When cubic ZrN is calculated with DFT-PBEsol, the electronic density of states near the Fermi level (within about 0.2 eV) is 0.325 states/eV per atom and the mean Fermi velocity ⟨vF⟩ is 10.38 10⁵ m/s.

We ran WC on AgNiP (silver nickel phosphide) in F-43m (in the CuNiP lattice) and found that its electronic density of states near the Fermi level (within about 0.2 eV) is 0.509 states/eV per atom, its mean Fermi velocity ⟨vF⟩ is 7.250 10⁵ m/s and its largest atomic spin magnetic moment is 0.000 Bohr magnetons.

When the Ag-Al compound AgAl4 in R-3m (-2% [11-20] uniaxial strain) is calculated with hybrid DFT (HSE06), the electronic density of states near the Fermi level (within about 0.2 eV) is 0.250 states/eV per atom, the energy difference ΔE with respect to the unstrained lattice is 3.320 meV/atom and the applied uniaxial stress (σ > 0 for tension) is -2.569 GPa.

We ran DFT (LDA) on IrPdNi2Ge2 in P4mm and found that its electronic density of states near the Fermi level (within about 0.2 eV) is 0.401 states/eV per atom.

We ran DFT (r2SCAN) on half-Heusler BiPtEr and found that its electronic density of states near the Fermi level (within about 0.2 eV) is 2.377 states/eV per atom, its mean Fermi velocity ⟨vF⟩ is 0.336 10⁵ m/s, its spin polarization P close to the Fermi level is -96.95 % and its largest atomic spin magnetic moment is 2.908 Bohr magnetons.

When NiAgCu2 in P2/m is calculated with DFT (LDA), the electronic density of states near the Fermi level (within about 0.2 eV) is 0.510 states/eV per atom and the mean Fermi velocity ⟨vF⟩ is 4.981 10⁵ m/s.

We ran DFT (LDA) on Ni7Ge (nickel germanide) in Fm-3m and found that its electronic density of states near the Fermi level (within about 0.2 eV) is 1.382 states/eV per atom, its spin polarization P close to the Fermi level is -51.25 % and its largest atomic spin magnetic moment is 0.457 Bohr magnetons.

We ran DFT (r2SCAN) on NiAg2GeS4 in I-4 (remark: doubtful: the run may have ended in a false, metastable or unconverged electronic or spin state) and found that its electronic density of states near the Fermi level (within about 0.2 eV) is 0.407 states/eV per atom and its spin polarization P close to the Fermi level is -99.15 %.

When Mo2TiSi3 (molybdenum titanium silicide) in Amm2 is calculated with rev-vdW-DF2, the electronic density of states near the Fermi level (within about 0.2 eV) is 0.166 states/eV per atom.

We ran BLYP on the V-Pd-Ag compound VPd2Ag in P4/mmm and found that its electronic density of states near the Fermi level (within about 0.2 eV) is 0.946 states/eV per atom and its mean Fermi velocity ⟨vF⟩ is 3.532 10⁵ m/s.

We ran MS1 on Nb3Ge5As in C2 and found that its electronic density of states near the Fermi level (within about 0.2 eV) is 0.353 states/eV per atom.

We ran DFT-PBEsol on Ca2AlN4 (calcium aluminum nitride) in I4/mmm and found that its electronic density of states near the Fermi level (within about 0.2 eV) is 0.847 states/eV per atom.

When the Ba-Pd-Zn-In compound BaPdZnIn in R3m is calculated with DFT (LDA), the electronic density of states near the Fermi level (within about 0.2 eV) is 0.511 states/eV per atom and the mean Fermi velocity ⟨vF⟩ is 4.959 10⁵ m/s.

When BaMnSb (barium manganese antimonide) in P4/nmm is calculated with HSEsol (remark: not the ground state), the electronic density of states near the Fermi level (within about 0.2 eV) is 0.373 states/eV per atom, the spin polarization P close to the Fermi level is -85.38 % and the largest atomic spin magnetic moment is 4.375 Bohr magnetons.

We ran DFT (LDA) on HfPtNiZn in F-43m (+1% biaxial strain in the (111) plane) and found that its electronic density of states near the Fermi level (within about 0.2 eV) is 0.561 states/eV per atom, its mean Fermi velocity ⟨vF⟩ is 5.042 10⁵ m/s, its energy difference ΔE with respect to the unstrained lattice is 2.438 meV/atom and its mean in-plane stress (negative in compression) is 2.723 GPa.

When the Mg-Hf-Zr-Cu compound Mg2HfZrCu4 in P4/mmm is calculated with DFT (LDA), the electronic density of states near the Fermi level (within about 0.2 eV) is 0.422 states/eV per atom.

When WSi (tungsten silicide) in P2_13 is calculated with WC, the electronic density of states near the Fermi level (within about 0.2 eV) is 0.573 states/eV per atom.

We ran LDA (VWN) on the Co-Sn compound CoSn2 in I4/mcm (-1.2% [100] uniaxial strain) and found that its electronic density of states near the Fermi level (within about 0.2 eV) is 0.506 states/eV per atom.

We ran WC on the V-Ni-Bi compound VNi6Bi in P4/mmm ((001)-plane biaxial strain: -3%, cell clamped out of plane) (remark: doubtful: the average over energy may be far from the value at the Fermi level itself, and can even change the other way) and found that its electronic density of states near the Fermi level (within about 0.2 eV) is 0.765 states/eV per atom.

We ran DFT (LDA) on MoPt2 in Immm (-1.5% uniaxial strain along [100]) and found that its electronic density of states near the Fermi level (within about 0.2 eV) is 0.629 states/eV per atom, its mean Fermi velocity ⟨vF⟩ is 5.209 10⁵ m/s, its energy difference ΔE with respect to the unstrained lattice is 4.354 meV/atom and its applied uniaxial stress (σ > 0 for tension) is -6.691 GPa.

We ran DFT (r2SCAN) on Sn4SiGe5 in R3m (P = 0.5 GPa) and found that its electronic density of states near the Fermi level (within about 0.2 eV) is 0.068 states/eV per atom.

We ran hybrid DFT (HSE06) on beta-GaCo (strained +4.5% in shear between [001] and [110]) and found that its electronic density of states near the Fermi level (within about 0.2 eV) is 0.276 states/eV per atom, its mean Fermi velocity ⟨vF⟩ is 4.117 10⁵ m/s, its energy difference ΔE with respect to the unstrained lattice is 8.560 meV/atom and its tangential stress is 5.417 GPa.

We ran DFT (LDA) on YZn3Ru2 in Cmmm and found that its electronic density of states near the Fermi level (within about 0.2 eV) is 0.692 states/eV per atom.

We ran DFT-PBEsol on the Ca-Au-Ga compound Ca2AuGa in Fm-3m and found that its electronic density of states near the Fermi level (within about 0.2 eV) is 0.534 states/eV per atom, its mean Fermi velocity ⟨vF⟩ is 7.796 10⁵ m/s, its Hill-averaged shear modulus GH is 23.94 GPa, its aggregate Young's modulus Y (VRH) is 61.96 GPa, its elastic modulus C11 is 66.08 GPa and its elastic modulus C12 is 42.15 GPa.